With r²SCAN with semicore states, we obtain for an O atom (bonded to 2 Ga and 1 Zn at 1.86 to 1.99 Å) in low-density a-InGaZnO4 (ρ = 4.75 g/cm³) (quenched sample no. 7, free of defects) (remark: such values missed their lab check; a learned potential made the glass) a ¹⁷O NMR quadrupolar coupling parameter C_Q of 4.98 MHz. With ωB97M-V/SMD//B3LYP-D4, we obtain for the second transition state in the aqueous cleavage of the Si-O bond of Si(OH)2F-OH by F⁻ (3 further explicit waters, etchant at 1 mol/L, associative path; at this point: Si-O breaks and H transfer) a Si–O(leaving group) Wiberg bond index of 0.23, a partial charge on the central Si from IAO population analysis of 1.99 e and a q_IAO(leaving O) of -0.77 e. Calculations on a Ga atom (bonded to 4 O at 1.84 to 1.87 Å) (the lower in coupling of 2 such) in amorphous In-Ga-Zn oxide (In:Ga:Zn = 2:2:1) (defect-free, quenched sample 5) with HSE06 on r²SCAN geometries (remark: such values missed their lab check; a learned potential made the glass) yield a ⁷¹Ga C_Q of -10.5 MHz. With LC-ωPBE-D3(BJ)/SMD//B3LYP-D4 with no outer waters and a literature proton hydration energy, we obtain for the dissociation of aqueous [Ce(HSO4)(H2O)7]²⁺ into [Ce(SO4)(H2O)7]⁺ and H⁺ (ligand, in any protonation state: sulfate) (remark: the same calculation in ωB97M-V/SMD missed its lab check; the method's mean absolute error on like measurements is 4.1 log units) an acid dissociation exponent at 25 °C of -1.9. With HSE06 on r²SCAN geometries, we obtain for a Zn atom (bonded to 4 O; 3.57 Å from the defect) at interstitial H (charge +1; as a hydroxyl; nearest metals Zn at 2.4 Å, Zn at 2.5 Å, Zn at 2.6 Å, Zn at 2.6 Å and Zn at 2.7 Å) in In-Zn-O in the amorphous phase (In:Zn at. ratio 1:5) (remark: such values missed their lab check; a learned potential made the glass; includes a lasting rearrangement of the glass) a zinc-67 quadrupolar coupling C_Q of 9.4 MHz. With r²SCAN+rVV10, we obtain for a surface Hf atom (bonded to 6 O and H; 1.6 Å below the adsorbate-free surface's top heavy atom) beside reacted SiH3Cl (split into SiH3 (on Hf and O) and Cl (on Hf)) on hydroxylated m-HfO2(-111) with terminal and bridging OH coverages of 2.3 and 2.3 nm⁻² (at a coverage of 0.76/nm²) (remark: other products may be lower) a shortest Hf–O bond length of 1.99 Å, a distance from Hf to its farthest bonded O neighbor of 2.34 Å and a Hf–H bond length of 2.10 Å. With PBEsol (partly with r²SCAN force constants) + T-matrix and Boltzmann transport, we obtain for Pt_Si in 4H-carborundum (hexagonal Si position in the 4H lattice, charge q = -1, 3 unpaired e⁻, free-carrier scattering omitted, defects at 1E20/cm3) (remark: the same calculation in r2SCAN missed its lab check on dopants that give free carriers; leaves out scattering by the defect's spin or reorientation; from a small supercell, whose images affect the defect strongly) a mean inverse phonon lifetime at 2 THz from the defect mass difference alone of 5.1 ns⁻¹, a mean inverse phonon lifetime at 3 THz from the defect mass difference alone of 76 ns⁻¹, a mean inverse phonon lifetime at 4 THz from the defect mass difference alone of 790 ns⁻¹, a mean inverse phonon lifetime at 6 THz from the defect mass difference alone of 110 ns⁻¹, a mean inverse phonon lifetime at 8 THz from the defect mass difference alone of 60 ns⁻¹ and a mean inverse phonon lifetime at 12 THz from the defect mass difference alone of 67 ns⁻¹. Calculations on Fe_i in β-trisilicon tetranitride (total magnetic moment 2 μB for q = -2 and 1 μB for q = -3) with DD-r²SCAN (remark: the same atoms are lower as another defect; may be a broken-symmetry spin state; the carrier changes its orbital on the way; from an extrapolated curve; such barriers missed their lab check, and real ones can be far lower) yield a height of the crossing point above the initial-state minimum in the configuration coordinate diagram, electron capture at q = -2 of 0.04 eV.